Simulation summary

Within GGA-PBEsol, the band of the bend of SiH bonded to two C and Si (the higher in wavenumber of 2 such; 3 modes per cell) at the reacting site before the step CH3(g) + H* → CH4(g) (at a surface Si atom) on H-covered 3C-SiC(001)-2×1 (1.5 nm² cell) (remark: not checked against measurements; less sure, as it couples to atoms that were held; rough, from few k-points) is found to have an infrared intensity (per cell, summed over both in-plane directions) of 670 km/mol. Within rev-vdW-DF2, the BiBr3 crystal (molecular crystal in the P21/c structure, primitive cell of 4 formula units) (remark: this method missed its lab check on differences between like compounds; melting and decomposition are ignored; the crystal's bond lengths may be wrong, to judge by measurements; the molecule's bonding changes as it leaves the crystal; this functional's sublimation energies depend on the pseudopotentials) is found to have a log10 of the vapor pressure in Pa (25 °C) of -7.0, a log10 of the vapor pressure in Pa (200 °C) of 1.1, a log10 of the vapor pressure in Pa (250 °C) of 2.3, a log10 of the vapor pressure in Pa (300 °C) of 3.4 and a sublimation temperature at a vapor pressure of 1 Torr of 514 K. Within r2SCAN+rVV10//rev-vdW-DF2, CH3NCH2* on the Ni-terminated δ-Ni2Si(100) surface (axes b < a < c) (remark: the same calculation in rev-vdW-DF2 missed its lab check) is found to have an adsorption energy (negative if bound) of -1.66 eV and a formation energy (against CH4(g), NH3(g) and H2(g)) of 1.83 eV. Within ωB97M-V/SMD//B3LYP-D4 with no outer waters, the aqueous [TaO(C3H2O4)(OH)2(H2O)]⁻ ion (distorted octahedral, singlet, ligand bound by 2 carboxyl O; ligand, in any protonation state: malonate) is found to have a Wiberg bond order from Ta to the ligand's carboxyl O of 0.48, a Wiberg bond order from Ta to oxo of 1.73, a lowest Wiberg bond order from Ta to hydroxide of 0.81, a highest Wiberg bond order from Ta to hydroxide of 0.82 and a Wiberg bond order from Ta to water of 0.19. The reaction [C4H12NSi]* + Mo(C6H6)2 → [C4H12NSi]Mo(C6H6)* + C6H6 at a full inhibitor layer of bis(dimethylamino)dimethylsilane (bound by SiMe2(NMe2)2 + H* → SiC4H12N* + C2H7N; 1.8 per nm²), less one molecule per cell, on amorphous Al2O3 with 7.2 OH/nm² (A = 1.11 nm² per cell) was studied in optB88-vdW//r2SCAN+rVV10 (remark: not checked against measurements; a structure isn't fully relaxed; an unconfirmed saddle; one patch of a glass that a learned potential made; the slab has a lower form), where its transition-state energy (relative to the separated reactants) equals 1.70 eV. Within HSE06-D3(BJ)//r2SCAN+rVV10, bis(ethylcyclopentadienyl)ruthenium adsorbed on a full inhibitor layer of acetylacetone (enol) (bound by Hacac + OH* → C5H7O2* + H2O; 3.0 per nm²) on hydroxylated m-ZrO2(-111) with 4.5 bridging OH/nm² (A = 1.33 nm² per cell) (remark: not checked against measurements) is found to have a molecular adsorption energy (negative if bound) of -0.70 eV. Within r2SCAN meta-GGA, platinum replacing ruthenium at the fault corresponding to the peak of the [001](110) GSFE curve of cubic ruthenium aluminide (Pm-3m) (remark: not checked against measurements; the reference site may not be converged; this method probably overstates the magnetism; the straight path's top, though a path that relaxes sideways is lower) is found to have a segregation energy (on the site nearest the fault plane, negative if bound) of 0.376 eV and a segregation energy (on the lowest site near the fault, negative if bound) of -0.046 eV. Within RPBE//rev-vdW-DF2, the reaction 3 Rh(Me-amd)(CO)2(g) + 4 SiH3N(CH3)2(g) → Rh3Si4(s) + 3 CH3NCCH2(g) + 4 CH3NCH2(g) + 3 HCN(g) + 6 CO(g) + 25/2 H2(g) (Me-amd: N,N'-dimethylacetamidinate) (remark: this method missed its lab check, putting depositions too far uphill) is found to have an electronic reaction energy of 12.51 eV, a reaction free energy with each gas at 1 bar (200 °C) of -3.80 eV, a reaction free energy with each gas at 1 bar (300 °C) of -6.64 eV and a reaction free energy with each gas at 1 bar (400 °C) of -9.49 eV. Within rev-vdW-DF2, Ti(N(CH3)2)Cp adsorbed on Si-terminated C49-TiSi2(021) (axes a < c < b) (remark: some starts fell apart, so it may be short-lived) is found to have a net Bader charge on the adsorbate of 0.14 e, a work function change on adsorption (one adsorbate per 1.36 nm²) of -0.94 eV and a highest harmonic wavenumber of the adsorbate of 3171 cm-1. the reaction MoOCl4(g) + 2 SiH(CH3)3(g) → Mo(s) + 2 SiCl2(g) + CO(g) + 5/2 H2(g) + 5 CH3(g) was studied in ωB97M-V with measured sublimation enthalpies (remark: this method missed its lab check), where its reaction enthalpy at 298 K equals 11.34 eV. The etch step *Cu + *F → CuF(g) (the Cu is an adatom, and takes F from the terrace) on Cu(111) with 1.1 F per nm² on its terrace (0.88 nm² cell) was studied in r2SCAN+rVV10 (remark: not checked against measurements), where its reaction energy (to the separated products) equals 2.88 eV, its reaction energy (to the adsorbed products, before desorption) equals -0.02 eV and its desorption energy of the gaseous product equals 2.90 eV. The etch step (*Si)2(*SiF)SiF + HF(g) → (*Si)(*SiF)SiF2 + *SiH (HF breaking the Si-Si back bond) on Si(100)-(2×1), with one F on each dimer atom (1.18 nm² cell) was studied in transition-state theory on rev-vdW-DF2//r2SCAN+rVV10 (remark: r2SCAN+rVV10 missed its lab check on barriers), where its log10 of the rate of crossing the barrier in s⁻¹ (from the gas at 1 Torr, per free site, 25 °C) equals -15.5, its log10 of the rate of crossing the barrier in s⁻¹ (from the gas at 1 Torr, per free site, 250 °C) equals -7.6, its log10 of the rate of crossing the barrier in s⁻¹ (from the gas at 1 Torr, per free site, 600 °C) equals -3.3, its log10 of the rate constant of crossing the barrier in s⁻¹ (from the adsorbed state, 25 °C) equals -11.2, its log10 of the rate constant of crossing the barrier in s⁻¹ (from the adsorbed state, 250 °C) equals -1.2 and its log10 of the rate constant of crossing the barrier in s⁻¹ (from the adsorbed state, 600 °C) equals 4.2.